When an Ir atom occupying a Si lattice site in alpha-quartz silicon(IV) oxide (charge 0, spin 3/2, about C1 symmetry, nucleus: O with 1 Si at 1.62 Å and 1 Ir at 1.86 Å, 1.86 Å from the atom with the most spin, mean of 2 alike) is calculated with hybrid DFT (HSE06), the p contribution to the site's PAW-sphere spin magnetisation is 0.177 electrons.
We ran hybrid DFT (HSE06) on interstitial Mo in m-hafnium(IV) oxide (charge -1, spin 1/2, about C1 symmetry, nucleus: O with 4 Hf at 2.16 to 2.25 Å, 3.04 Å from the atom with the most spin) and found that its p contribution to the site's PAW-sphere spin magnetisation is 0.019 electrons.
When a vacancy of Al in α-Al2O3 [R-3c] (charge 0, spin 3/2, about C3 symmetry, nucleus: O with 3 Al at 1.76 to 1.86 Å, 2.81 Å from the atom with the most spin, mean of 3 alike) is calculated with hybrid DFT (HSE06) (remark: the ground state is unsure), the p contribution to the site's PAW-sphere spin magnetisation is 0.026 electrons.